First-principles data

Mo₂TaO₆ in P4₂/mnm was studied in r2SCAN, where its formation energy equals -2.38 eV per atom.